ordered W0.5Mo0.5 (Cmmm, orthorhombic), dilute limit of Lu doping; DFT-r2SCAN; heat of solution of Lu: 1.00 eV; heat of solution of Lu at saturation: 1.00 eV; change of volume by one atom of Lu: 5.3 Å³; binding energy of Lu with a vacancy: 0.45 eV